Calculated properties

## HfSiO4 (I41/amd), Ge on Hf's site, charge -1, spin 1/2, about C2v symmetry
DD-PBE0 on HSE06 geometries results
remark: this charge is never the stable one
net spin on all the Ge atoms: 0.46 electrons
net spin on all the Hf atoms: 0.00 electrons
net spin on all the O atoms: 0.51 electrons
net spin on all the Si atoms: 0.03 electrons

## argutite (GeO2), O vacancy complexed with the Ge vacancy (VO–VGe), q = -1, S = 1/2, approximate Cs symmetry
r2SCAN on HSE06 geometries results
net spin on all the Ge atoms: -0.03 electrons
net spin on all the O atoms: 1.02 electrons

## beta-Si3N4 (P6_3/m, No. 176), Ge substitutional on N (GeN), S = 1/2 center of charge +2 and roughly C1 symmetry, on the N site coordinated by 3 Si at 1.73 Å on average
DD-PBE0 on HSE06 geometries results
remark: this charge is never the stable one
net spin on all the Ge atoms: 0.33 electrons
net spin on all the N atoms: 0.42 electrons
net spin on all the Si atoms: 0.24 electrons

## c-Si, Ge interstitial (Ge_i), q = +1, S = 1/2, approximately C_3v symmetry
r2SCAN on HSE06 geometries results
remark: this charge is never the stable one; probably depends on the cell's size
net spin on all the Ge atoms: 0.17 electrons
net spin on all the Si atoms: 0.83 electrons

## c-In2O3, N substitutional on O complexed with a Ge substitutional on In (NO–GeIn), S = 1/2 center of charge +3 and roughly C1 symmetry, on the In site coordinated by 6 O at 2.19 Å on average
DD-PBE0 on HSE06 geometries results
net spin on all the Ge atoms: 0.00 electrons
net spin on all the In atoms: 0.02 electrons
net spin on all the N atoms: 0.70 electrons
net spin on all the O atoms: 0.28 electrons

## zinc-blende SiGe, Si vacancy complexed with a P substitutional on Ge (VSi–PGe), ordered alloy, spin-1 center in the -1 charge state, nearly C_3v symmetric
DD-PBE0 on HSE06 geometries results
remark: the ground state is unsure
net spin on all the Ge atoms: 1.25 electrons
net spin on all the P atoms: 0.01 electrons
net spin on all the Si atoms: 0.74 electrons

## α-quartz SiO2, O vacancy complexed with a Ge substitutional on Si (VO–GeSi), q = +1, S = 1/2, approximately C1 symmetry
hybrid DFT (HSE06) results
remark: this charge is never the stable one
net spin on all the Ge atoms: 0.65 electrons
net spin on all the O atoms: 0.33 electrons
net spin on all the Si atoms: 0.02 electrons

## HfZrO4 (Pc), Ge on Hf's site, polar orthorhombic phase, Hf and Zr in alternate (001) planes, charge -1, spin 1/2, about C1 symmetry
r2SCAN on HSE06 geometries results
remark: this charge is never the stable one
net spin on all the Ge atoms: 0.46 electrons
net spin on all the Hf atoms: 0.02 electrons
net spin on all the O atoms: 0.48 electrons
net spin on all the Zr atoms: 0.04 electrons

## monoclinic ZrO2 (P2_1/c, No. 14), Ge substitutional on Zr (GeZr), q = -1, S = 1/2, approximately C1 symmetry
hybrid DFT (HSE06) results
remark: this charge is never the stable one
net spin on all the Ge atoms: 0.49 electrons
net spin on all the O atoms: 0.46 electrons
net spin on all the Zr atoms: 0.05 electrons

## anatase TiO2, Ge substitutional on Ti (GeTi), q = +1, S = 1/2, approximate Cs symmetry
DD-PBE0 on HSE06 geometries results
net spin on all the Ge atoms: -0.01 electrons
net spin on all the O atoms: 1.05 electrons
net spin on all the Ti atoms: -0.04 electrons